scandium orthoaluminate perovskite [No. 62]; DFT (r2SCAN); net magnetic moment μ: 0.00 μB per atom
NbNiB [No. 63]; DFT (r2SCAN); net magnetic moment μ: 0.00 μB per atom
Rb<sub>2</sub>Li<sub>2</sub>GeO<sub>4</sub> [No. 2]; hybrid DFT (HSE06); net magnetic moment μ: 0.00 μB per atom
BaAlSn [No. 187]; DFT (r2SCAN); net magnetic moment μ: 0.00 μB per atom